Simulation summary

- alpha-tetraselenium tetranitride: r²SCAN+rVV10 net spin moment 0.00 Bohr magnetons per atom
- Ba6Sr4V6O25 (space group P3): DFT-r2SCAN net spin moment 0.00 Bohr magnetons per atom
- BaLa5Ni4B4ON5 (space group P4/mmm): r²SCAN+rVV10 net spin moment 0.00 Bohr magnetons per atom
- Cs2NaYI6 (space group P21/c): DFT-r2SCAN net spin moment 0.00 Bohr magnetons per atom
- Li6InN3 (space group Cc): DFT-r2SCAN net spin moment 0.00 Bohr magnetons per atom
- NdRuSiH (space group P4/nmm): DFT-r2SCAN (remark: 4f moments left out) net spin moment 0.00 Bohr magnetons per atom
- Sm5NiBi2 (space group Pbam): DFT-r2SCAN (remark: 4f moments left out; the magnetic order is undecided) net spin moment 0.00 Bohr magnetons per atom
- NaNi30Zn20InGe4 (space group C2/m): DFT-r2SCAN net spin moment 0.00 Bohr magnetons per atom
- Ti6N7 (space group P-3m1): DFT-r2SCAN net spin moment 0.00 Bohr magnetons per atom
- KNaSn2O2F6 (space group Pnma): DFT-HSE06 net spin moment 0.00 Bohr magnetons per atom
- CaO3 (space group P-421m): r²SCAN+rVV10 net spin moment 0.00 Bohr magnetons per atom
- Rh2NbSn (space group I4/mmm): DFT-r2SCAN (remark: the magnetic order is undecided) net spin moment 0.14 Bohr magnetons per atom
- HfNbB4 (space group R-3m): DFT-r2SCAN net spin moment 0.00 Bohr magnetons per atom
- Zr5Pt2In4 (space group Pbam): DFT-r2SCAN net spin moment 0.00 Bohr magnetons per atom
- Ta2MoC3 (space group P63/mmc): DFT-r2SCAN net spin moment 0.00 Bohr magnetons per atom
- TlBa6Ru2Nb3O18 (space group P-3m1): r²SCAN+rVV10 (remark: the magnetic order is undecided) net spin moment 0.13 Bohr magnetons per atom
- In2SnO5 (space group Pnma): DFT-HSE06 net spin moment 0.00 Bohr magnetons per atom
- V2AsTe3I (space group P3m1): r²SCAN+D4 net spin moment 0.00 Bohr magnetons per atom
- K2Zn2Al7P9 (space group Imm2): r²SCAN+rVV10 net spin moment 0.00 Bohr magnetons per atom
- PtOsP8F24 (space group R3m): HSE06+D3 net spin moment 0.00 Bohr magnetons per atom
- Sr2Ca3V3O13 (space group P63/m): r²SCAN+U net spin moment 0.00 Bohr magnetons per atom
- Hf6Pb4B3 (space group R-3m): DFT-r2SCAN net spin moment 0.00 Bohr magnetons per atom
- Ag7Hg4AlSn3TcTe8Se8 (space group P1): r²SCAN+rVV10 net spin moment 0.00 Bohr magnetons per atom
- Y3SiTe6 (space group C2/m): r²SCAN+D4 net spin moment 0.00 Bohr magnetons per atom